Q: What does r²SCAN give for Sc4La3GaO12 [P-1]?
A: The formation energy is -3.37 eV/atom.

Q: What does r²SCAN+rVV10 give for HfNb2Se5Te [Cm]?
A: The formation energy is -1.05 eV/atom.

Task: estimate the WC result for RbSrSb [P4/nmm].
Answer: formation energy -0.77 eV/atom

Task: estimate the r²SCAN result for monoclinic Li2PbCl4 [C2/m, no. 12].
Answer: formation energy -1.75 eV/atom

Q: What does PET-OMat-S (machine-learned potential) give for tetragonal ordered PbS0.25Se0.75 [P4/mmm, no. 123]?
A: The formation energy is -0.56 eV/atom.

Q: What does PET-OMat-S (machine-learned potential) give for orthorhombic La2Ir2Ag [Immm, no. 71]?
A: The formation energy is -0.57 eV/atom.

Task: estimate the optB88-vdW result for tetragonal MgNb2Si2 [P4/mbm, no. 127].
Answer: formation energy -0.29 eV/atom

Task: estimate the r²SCAN result for monoclinic CsGaSe2 [C2/c, no. 15].
Answer: formation energy -1.17 eV/atom

Q: What does r²SCAN-L give for tetragonal Sc2Al3 [P4/m, no. 83]?
A: The formation energy is -0.45 eV/atom.

Q: What does r²SCAN+SOC give for orthorhombic NbMoB2 [Pmc2_1, no. 26]?
A: The formation energy is -0.68 eV/atom.

Q: What does HSE06 give for Ta3NbW4 [Cmmm] (remark: doubtful: it includes the strain energy of another functional's geometry)?
A: The formation energy is -0.08 eV/atom.

Task: estimate the HSE06 result for La2AgSi [Fm-3m].
Answer: formation energy -0.49 eV/atom